According to a learned potential, on slabs that it relaxed and DFT didn't, intermetallic ZrFe₄Al₈ [I4/mmm] (face: (0 0 1)) has a mean surface energy of the equilibrium shape, from slabs that a learned potential relaxed and DFT didn't of 2.07 J/m², a share of the equilibrium shape on its main form of face, from slabs that a learned potential relaxed and DFT didn't of 30 %, a flatness of the equilibrium shape, from slabs that a learned potential relaxed and DFT didn't of 1, an elongation of the equilibrium shape, from slabs that a learned potential relaxed and DFT didn't of 1, a sphericity of the equilibrium shape, from slabs that a learned potential relaxed and DFT didn't of 0.96 and a share of the equilibrium shape on {001}, from slabs that a learned potential relaxed and DFT didn't of 2 %.
According to r2SCAN+rVV10, chalcopyrite MgSiSb₂ has a formation energy of -0.10 eV/atom.
At the r2SCAN+U level, GeV₂MoO₁₀ [P4/n] shows a volume of 12.6 Å³/atom.
According to r2SCAN, the (311) normal spinel magnesium aluminate surface (remark: may be polar) has a surface energy of 2.04 J/m2. As measured, MgAl2O4 (spinel, Fd-3m) has a mean surface energy of 1.8 J/m² (surface enthalpy, derived indirectly, oxide melt solution calorimetry).
At the r2SCANh level, Zn₈CdCu₁₅BiGe₇S₃₂ [P-4] shows a formation energy of -0.59 eV/atom.
At the r2SCAN level, intermetallic BaPtZn [P4/nmm] shows a formation energy of -0.69 eV/atom.
According to r2SCAN+rVV10, BaO [P4/nmm] has a formation energy of -2.73 eV/atom. When BaO (Fm-3m) is measured, the formation enthalpy is -133.5 kcal/mol (298 K).
At the r2SCAN+rVV10, harmonic level, K₃ScTe₃ (potassium scandium telluride) [C2/m] shows a lowest optical phonon at Γ (negative if imaginary) by r2SCAN of 30 cm⁻¹, a highest phonon at Γ without the LO shift by r2SCAN of 283 cm⁻¹, a lowest phonon among the waves that double the cell (negative if imaginary) by r2SCAN of 12 cm⁻¹, a most imaginary phonon (negative, or 0 if there is none) by r2SCAN of 0 cm⁻¹, a top of the phonon spectrum by r2SCAN of 290 cm⁻¹ and a mean phonon frequency by r2SCAN of 106 cm⁻¹.
At the rev-vdW-DF2 level, orthorhombic GeS [Pnma] shows a magnetic moment of 0.00 μB/atom.
At the r2SCAN+rVV10 level, Na₆MgS₄O₁₆ [C2] shows a density of 2.79 g/cm³, an energy above competing phases of 31 meV/atom and a cohesive energy of 4.47 eV/atom. Measurements on Na6MgS4O16 (vanthoffite, P21/c) find a density of 2.69 g/cm³.
At the r2SCAN level, intermetallic Ni₃Pb₂Sn [P-3m1] shows a shear modulus of 12 GPa and a Young's modulus of 32 GPa.
At the r2SCAN level, the (10-11) face of Pt₆Sb (platinum antimonide) [P6₃/m] shows a work function of 4.85 eV.
At the r2SCAN level, SnVB₂O₆ [R-3] shows a shear modulus of 88 GPa and a Young's modulus of 225 GPa.
According to PBEsol, intermetallic Zn₂Al [P-3m1] has a density of 5.88 g/cm³, an energy above competing phases of 15 meV/atom and a states at Fermi level of 0.25 per eV per atom.
According to HSE06, InCaSrNaO₄ [P2/c] has a calculated band gap of 4.27 eV.
According to r2SCAN, ZnCd₃Ti₁₁Mg₆CsB₃₀ [P3m1] has a volume of 10.6 Å³/atom.
At the r2SCAN level, TiAlInGeO₆ [C2] shows a volume of 20.0 Å³/atom.
According to r2SCAN, ZnHfO₃ (zinc hafnium oxide) [R-3] has a volume of 11.5 Å³/atom.
According to r2SCAN, the (0001) face of Pd₄VMo₇N₆ (palladium vanadium molybdenum nitride) [P-6m2] has an adsorption energy of whole H2S in r2SCAN of -0.54 eV.
At the r2SCAN level, Li₂₄V₈O₃₃ [Cm] shows a density of 2.69 g/cm³, an energy above competing phases of 24 meV/atom and a cohesive energy of 5.09 eV/atom.
According to r2SCAN, the (111) intermetallic Pr₂Tm₃Ru₂ surface [C2/c] has a surface energy of 1.06 J/m2.
At the r2SCAN level, intermetallic ScCu [Cmcm] shows a formation energy of -0.24 eV/atom.
According to r2SCAN, NiAs-type AlAs [P63/mmc] has a density of 4.68 g/cm³, an energy above competing phases of 318 meV/atom, a cohesive energy of 3.54 eV/atom and a states at Fermi level of 0.14 per eV per atom. As measured, AlAs (F-43m) has a density of 3.73 g/cm³ (300 K) and a cohesive energy of 178.1 kcal/mol (atomization energy per formula unit).
At the HSE06 level, Cu₂AgPS₄ [Pmn2₁] shows a calculated least direct gap of 2.60 eV.